Simulation summary

compound  space group  case  method  remark  result
Ag₄In₅(100) surface  C2/m  5.0 Å thick layer  HISS  doubtful: it includes the strain energy of another functional's geometry  surface energy σ 0.61 J/m^2
Ru₂Al₃  I4/mmm  platinum at the aluminum position (next to 6 Al and 8 Ru), 1/15 substitution  r2SCAN-L  doubtful: it includes the strain energy of another functional's geometry  substitution energy 1.62 eV
tetragonal strontium tungsten oxide(101) surface  -  4.9 Å thick layer  r2SCAN+SOC  doubtful: it includes the strain energy of another functional's geometry  surface energy σ 0.55 J/m^2
K₅AuBi₂  R3̄m  sodium at the potassium position (next to 6 Bi and 8 K), 1/20 substitution  PBEsol+D3(BJ)  -  calculated energy of the lowest unoccupied state relative to the highest occupied state 0.117 eV
φ-AgIn₂(100) surface  -  6.8 Å thick layer  DFT-PBEsol  -  surface energy σ 0.69 J/m^2
2H delafossite silver aluminum oxide(101̄0) surface  -  12.5 Å thick layer  DFT-r2SCAN  -  EA 3.86 eV
HfCr₆P₄  P6̄m2  antimony at the phosphorus position (6-fold site), 1/12 substitution  PBEsol+DMFT  -  long-time d-shell moment in the paramagnet (maximum over sites) 1.790 μB; largest unscreened (instantaneous) d-shell local moment 2.627 μB
LaRhAl₅  P4/mmm  zinc at the aluminum position (3-fold site), 1/20 substitution  r2SCAN+SOC  -  DOS within ~0.4 eV of EF 0.278 states/eV per atom
Cs2MoBr6  Fm-3m  neutral Cs vacancy, 36-atom cell  r2SCAN+D3(BJ)-ATM  -  DOS within ~0.4 eV of EF 0.363 states/eV per atom; spin polarisation in the vicinity of the Fermi level 99.46 %; net spin magnetization integrated over the cell 7 μB; maximum local spin moment 1.454 μB
TiNb₂Cu  P4mm  neutral antisite titanium on the niobium sublattice (next to 2 Cu, 8 Nb and 4 Ti), supercell of 32 atoms  DFT-PBEsol  -  DOS within ~0.4 eV of EF 1.043 states/eV per atom
Ga₃Al₂PSb₄  R3m  -  AM05  -  calculated energy band gap 0.00 eV
Y₃Fe₄Si₄  I4̄2m  titanium at the yttrium position, 1/9 substitution  r2SCAN+SOC  -  DOS within ~0.4 eV of EF 0.779 states/eV per atom